Compound, Symmetry, Case, Method, Remark, ΔE_sub [eV]
Ti2Sn, P63/mmc, "Zr_Ti defect (14-fold site), substituted fraction x = 1/24", r2SCAN meta-GGA, -, -0.24
HfZrAsP, P-6m2, "Se substituting for P, 1 in 8", MACE-MPA-0 (machine-learned potential), -, 0.89
Y2ScRh3, P4/mmm, "Mg_Sc defect, substituted fraction x = 1/4", SevenNet-0 (machine-learned potential), -, 1.08
MnGe2, I4/mcm, "Co_Mn defect, substituted fraction x = 1/8", r2SCAN meta-GGA, "doubtful: the cells may differ in a second way, such as a distortion that only some of them made, so their differences needn't come from the stated change", -0.21
chalcopyrite MgSiAs2, I-42d, "Ag_Si defect, substituted fraction x = 1/16", vdW-DF2, -, 2.12
cubic perovskite CsSrF3, -, "O_F defect, substituted fraction x = 1/21", GGA-PBEsol, -, 4.21
BaGaGe, P63/mmc, "La_Ba defect (site 2 of 2), substituted fraction x = 1/12", r2SCAN meta-GGA, -, -0.39
TaNbRu4Rh2, P4/mmm, "W substituting for Nb, 1 in 4", GGA-PBEsol, -, 0.52
φ-Mn3Al10, -, "Ni_Al defect (12-fold site), substituted fraction x = 1/20", vdW-DF2, doubtful: it includes the strain energy of another functional's geometry, -0.14
BaSi2, P6/mmm, "Cs_Ba defect, substituted fraction x = 1/12", OFR2, doubtful: it includes the strain energy of another functional's geometry, 1.88
corundum-type In2O3, -, "P_In defect, substituted fraction x = 1/16", vdW-DF3-opt2, doubtful: it includes the strain energy of another functional's geometry, 1.65
Pd3AuBi2Sb6, R-3, "Sn_Bi defect, substituted fraction x = 1/8", PET-OMat-S (machine-learned potential), -, -0.17